First-principles data

PBE predicts that the (100) facet of GaMnNi₂ (I4/mmm, No. 139) (7.6 Å film) has a net magnetization of 1.09 μB per atom.
LDA predicts that a (110) film of Fe3Ni2 (about 8 Å thick ({321} on the underlying cubic axes)) has a net magnetization of 1.83 μB per atom.
PBEsol predicts that the (112̄0) facet of CuPtCo (P3m1, No. 156) (6.6 Å film) has a net magnetization of 0.73 μB per atom.
LDA predicts that a freestanding sheet of VSe₂ (P3̄m1, No. 164) (4 layers) (remark: not the ground state) has a net magnetization of 0.00 μB per atom.
r²SCAN predicts that the (010) facet of Co₂Fe₃ (Fmmm, No. 69) (3.9 Å film) has a net magnetization of 2.45 μB per atom.
LDA gives MnPS₃ (C2/m, No. 12) (remark: not the ground state) a net magnetization of 0.99 μB per atom.
LDA predicts that CoFeSi₂ (P2₁, No. 4) has a net magnetization of 0.25 μB per atom.
LDA gives CdGeFe₄O₈ (F4̄3m, No. 216) a net magnetization of 1.20 μB per atom.